DFT results

r2SCAN + harmonic transition-state theory run on dangling bond of C3≡Si• type near the SiO2/4H-SiC(11-20) interface, 0.8 Å into the 4H-SiC from interface 2, total charge 0, reaction: Si-H → bare Si + H in a nearby bond (remark: one path at one site in one model; the bonds that change differ from those named; an end point may not be fully relaxed; a higher saddle may be missing; more than one step, with one saddle converged; only H's modes are counted; no tunnelling; the same calculation in HSE06 missed its lab check) finished: hydrogen-to-deuterium isotope effect on the forward reaction rate at 125 °C = 1.1, hydrogen-to-deuterium isotope effect on the forward reaction rate at 400 °C = 1.2
r2SCAN + harmonic transition-state theory run on oxygen vacancy near the a-HfO2/a-SiO2 interface, 5.5 Å into the amorphous HfO2 from interface 1, total charge +1, reaction: H in the O vacancy → the vacancy + H on a nearby anion (remark: one path at one site in one model; only H's modes are counted; no tunnelling; not checked against measurements) finished: hydrogen-to-deuterium isotope effect on the forward reaction rate at 125 °C = 1.7, hydrogen-to-deuterium isotope effect on the forward reaction rate at 400 °C = 1.5
r2SCAN + harmonic transition-state theory run on a regular O atom near the interface of amorphous Al2O3 on amorphous InGa3Zn2O8, 1.6 Å into the amorphous InGa3Zn2O8 from interface 2, total charge +1, reaction: O-H → H on another O, sought towards the channel's middle (remark: one path at one site in one model; only H's modes are counted; no tunnelling; not checked against measurements) finished: hydrogen-to-deuterium isotope effect on the forward reaction rate at 125 °C = 4.0, hydrogen-to-deuterium isotope effect on the forward reaction rate at 400 °C = 2.5
r2SCAN + harmonic transition-state theory run on vacant O site near the boundary between Al2O3 and Al0.25Ga0.75N(0001), 0.8 Å into the amorphous Al2O3 from interface 1, the Ga face, (0001), of Al0.25Ga0.75N against Al2O3, total charge +1, reaction: H in the O vacancy → the vacancy + H on a nearby anion (remark: one path at one site in one model; only H's modes are counted; no tunnelling; not checked against measurements) finished: hydrogen-to-deuterium isotope effect on the forward reaction rate at 125 °C = 1.7, hydrogen-to-deuterium isotope effect on the forward reaction rate at 400 °C = 1.5, kH/kD for the reverse reaction at 125 °C = 4.5, kH/kD for the reverse reaction at 400 °C = 2.6
r2SCAN + harmonic transition-state theory run on N vacancy near the interface of Si3N4 on the polar faces of GaN, 3.4 Å into the amorphous Si3N4 from interface 1, the Ga face, (0001), of GaN against Si3N4, total charge +2, reaction: H in the N vacancy → the vacancy + H on a nearby anion (remark: one path at one site in one model; the reactants have a lower arrangement; only H's modes are counted; no tunnelling; not checked against measurements) finished: hydrogen-to-deuterium isotope effect on the forward reaction rate at 125 °C = 1.9, hydrogen-to-deuterium isotope effect on the forward reaction rate at 400 °C = 1.6
r2SCAN + harmonic transition-state theory run on a Ga dangling bond (backed by three N) near the interface of SiO2 on the polar faces of Al0.25Ga0.75N, 0.6 Å into the Al0.25Ga0.75N from interface 1, the metal face, (0001), of Al0.25Ga0.75N against SiO2, total charge 0, reaction: Ga• + H2 → Ga-H + H (remark: one path at one site in one model; the H2 is bound to the site; the released atom ends up bonded, not free; only H's modes are counted; no tunnelling; not checked against measurements) finished: hydrogen-to-deuterium isotope effect on the forward reaction rate at 125 °C = 4.8, hydrogen-to-deuterium isotope effect on the forward reaction rate at 400 °C = 2.7, kH/kD for the reverse reaction at 125 °C = 6.2, kH/kD for the reverse reaction at 400 °C = 2.9
r2SCAN + harmonic transition-state theory run on O vacancy near the Al2O3/cation-terminated In0.5Ga0.5As(001) interface, 2.0 Å into the amorphous Al2O3 from interface 1, the upper cation-terminated (001) face of In0.5Ga0.5As against Al2O3, total charge +1, reaction: H in the O vacancy → the vacancy + H on a nearby anion (remark: one path at one site in one model; the reactants have a lower arrangement; only H's modes are counted; no tunnelling; not checked against measurements) finished: hydrogen-to-deuterium isotope effect on the forward reaction rate at 125 °C = 1.9, hydrogen-to-deuterium isotope effect on the forward reaction rate at 400 °C = 1.6
r2SCAN + harmonic transition-state theory run on N dangling bond (backed by two Si) near the interface of Si3N4 on Si(001), 1.6 Å into the amorphous Si3N4 from interface 1, total charge 0, reaction: N-H + H′2 → N-H′ + HH′ (remark: one path at one site in one model; more than one step, with one saddle converged; only H's modes are counted; no tunnelling; not checked against measurements) finished: hydrogen-to-deuterium isotope effect on the forward reaction rate at 125 °C = 2.8, hydrogen-to-deuterium isotope effect on the forward reaction rate at 400 °C = 2.3, kH/kD for the reverse reaction at 125 °C = 2.8, kH/kD for the reverse reaction at 400 °C = 2.3
r2SCAN + harmonic transition-state theory run on a Ga dangling bond (backed by three N) near the interface of SiO2 on the polar faces of GaN, 0.7 Å into the GaN from interface 1, the Ga face, (0001), of GaN against SiO2, total charge 0, reaction: Ga-H + H′2 → Ga-H′ + HH′ (remark: one path at one site in one model; an end point may not be fully relaxed; more than one step, with one saddle converged; only H's modes are counted, with one too many at the saddle; no tunnelling; not checked against measurements) finished: hydrogen-to-deuterium isotope effect on the forward reaction rate at 125 °C = 1.4, hydrogen-to-deuterium isotope effect on the forward reaction rate at 400 °C = 1.2
r2SCAN + harmonic transition-state theory run on a Si dangling bond (backed by two Si and one Ge) near the interface of HfO2/SiO2 on Si0.75Ge0.25(001) strained to Si, 0.4 Å into the Si0.75Ge0.25 from interface 1, the upper (001) face of Si0.75Ge0.25 against SiO2, total charge +1, reaction: Si-H + H on an anion → bare Si + H2 (remark: one path at one site in one model; the reactants have a lower arrangement; only H's modes are counted; no tunnelling; the same calculation in HSE06 missed its lab check) finished: hydrogen-to-deuterium isotope effect on the forward reaction rate at 125 °C = 5.1, hydrogen-to-deuterium isotope effect on the forward reaction rate at 400 °C = 2.8
r2SCAN + harmonic transition-state theory run on a Si dangling bond (backed by two Si and one O) near the interface of HfO2/SiO2 on Si(001) (model 2), 0.5 Å into the Si from interface 1, the upper (001) face of Si against SiO2, total charge +1, reaction: Si-H + H on an anion → bare Si + H2 (remark: one path at one site in one model; the reactants have a lower arrangement; only H's modes are counted; no tunnelling; the same calculation in HSE06 missed its lab check) finished: hydrogen-to-deuterium isotope effect on the forward reaction rate at 125 °C = 4.6, hydrogen-to-deuterium isotope effect on the forward reaction rate at 400 °C = 2.7
r2SCAN + harmonic transition-state theory run on a regular Zn-O bond near the interface of amorphous SiO2 on amorphous InGaZnO4 (model 2), 0.1 Å into the amorphous SiO2 from interface 1, total charge 0, reaction: Zn-O + H2 → Zn-H + H-O (remark: one path at one site in one model; may include a change elsewhere in the stack; only H's modes are counted; no tunnelling; not checked against measurements) finished: hydrogen-to-deuterium isotope effect on the forward reaction rate at 125 °C = 2.2, hydrogen-to-deuterium isotope effect on the forward reaction rate at 400 °C = 2.1, kH/kD for the reverse reaction at 125 °C = 3.7, kH/kD for the reverse reaction at 400 °C = 2.4
r2SCAN + harmonic transition-state theory run on near-interfacial V_O center in the Al2O3 (amorphous)/β-Ga2O3(-201) stack, 1.1 Å into the amorphous Al2O3 from interface 1, total charge +1, reaction: H in the O vacancy → the vacancy + H on a nearby anion (remark: one path at one site in one model; only H's modes are counted; no tunnelling; not checked against measurements) finished: hydrogen-to-deuterium isotope effect on the forward reaction rate at 125 °C = 1.8, hydrogen-to-deuterium isotope effect on the forward reaction rate at 400 °C = 1.6
r2SCAN + harmonic transition-state theory run on ordinary Zn–O bond in the vicinity of the interface of amorphous HfO2 on amorphous InGaZnO4, 0.4 Å into the amorphous HfO2 from interface 1, total charge 0, reaction: among the atoms of Zn-O + HF, a step that breaks Ga-O, Ga-O, Zn-O, Zn-O, O-H, Hf-O and Hf-O and forms Zn-O, O-H and Hf-O (remark: one path at one site in one model; a more direct path may be much lower; more than one step, with one saddle converged; only H's modes are counted, with one too many at the saddle; no tunnelling; not checked against measurements) finished: hydrogen-to-deuterium isotope effect on the forward reaction rate at 125 °C = 1.9, hydrogen-to-deuterium isotope effect on the forward reaction rate at 400 °C = 1.4, kH/kD for the reverse reaction at 125 °C = 1.9, kH/kD for the reverse reaction at 400 °C = 1.4
r2SCAN + harmonic transition-state theory run on Si4O5N2 on Si(001), Si dangling bond (backed by three Si, a model of the Pb1 centre) near the interface, 1.0 Å into the Si from interface 2, total charge -1, reaction: Si-H → bare Si + H in a nearby bond (remark: one path at one site in one model; a carrier stays in the bands, so the reacting atoms have another charge; only H's modes are counted, with one too many at the saddle; no tunnelling; the same calculation in HSE06 missed its lab check) finished: hydrogen-to-deuterium isotope effect on the forward reaction rate at 125 °C = 1.4, hydrogen-to-deuterium isotope effect on the forward reaction rate at 400 °C = 1.2
r2SCAN + harmonic transition-state theory run on ordinary In–O bond in the vicinity of the interface of amorphous Al2O3 on amorphous In3GaZn2O8, 1.7 Å into the amorphous In3GaZn2O8 from interface 1, total charge 0, reaction: In-O + H2 → In-H + H-O (remark: one path at one site in one model; may include a change elsewhere in the stack; only H's modes are counted, with one too many at the saddle; no tunnelling; not checked against measurements) finished: hydrogen-to-deuterium isotope effect on the forward reaction rate at 125 °C = 1.7, hydrogen-to-deuterium isotope effect on the forward reaction rate at 400 °C = 1.5